As1 Sb1 Te3 [P2_1/m, No. 11], in the unit cell of BiAsTe3 by HSE12 -> calculated Eg (direct) 0.862 eV
Al1 Ga2 P3 [Cm, No. 8], Cm atomic arrangement with 44% mixed pairs by MS2 (remark: doubtful: it includes the strain energy of another functional's geometry) -> ΔEf -0.52 eV/atom